Task: estimate the HSEsol result for YMnO3 in P63cm.
Answer: net magnetic moment 0.27 μB/atom
As measured, YMnO3 (hexagonal, P63cm) has a saturation moment per atom of 0.04 μB (in a saturating field, average per Mn over oxygen-deficient strained film on Al2O3 with coexisting ferromagnetic and antiferromagnetic regions, SQUID magnetometry).

Task: estimate the LAK result for MnGa4 in Im-3m (remark: in its own antiferromagnetic order).
Answer: net magnetic moment 0.00 μB/atom

Task: estimate the revTPSS result for rutile-type OsO2.
Answer: net magnetic moment 0.00 μB/atom

Q: What does vdW-DF-cx give for rhombohedral Cr2(SO4)3 in R-3 (remark: in its own antiferromagnetic order)?
A: The net magnetic moment is 0.00 μB/atom.

Q: What does AM05 give for trigonal SrMn2As2 in P-3m1 (remark: in its own antiferromagnetic order)?
A: The net magnetic moment is 0.00 μB/atom.

Q: What does vdW-DF2 give for Heusler Pd2TiIn?
A: The net magnetic moment is 0.00 μB/atom.

Q: What does r2SCAN+D4 give for orthorhombic CuSO4 in Pnma (remark: in its own antiferromagnetic order)?
A: The net magnetic moment is 0.00 μB/atom.

Task: estimate the optB88-vdW result for Ni2TiAl in Fm-3m.
Answer: net magnetic moment 0.00 μB/atom

Q: What does B3LYP give for orthorhombic CrB in Cmcm (remark: in its own antiferromagnetic order)?
A: The net magnetic moment is 0.00 μB/atom.

Task: estimate the HSE06 result for hauerite (MnS2) in Pa-3 (remark: in its own antiferromagnetic order).
Answer: net magnetic moment 0.00 μB/atom

Task: estimate the HSE06 result for U3Si in I4/mcm (remark: in its own antiferromagnetic order).
Answer: net magnetic moment 0.00 μB/atom

Q: What does r2SCAN+D3 give for zircon-type EuVO4?
A: The net magnetic moment is 1.00 μB/atom.